- adsorbed cyclo-CH2CHCHCHCHCH on the (110) surface of tungsten: rev-vdW-DF2 shortest adsorbate-to-substrate C–W bond distance 2.18 Å, shortest adsorbate-to-substrate H–W bond distance 2.04 Å, longest C–C bond in the adsorbed species 1.52 Å, intra-adsorbate C–H bond length 1.17 Å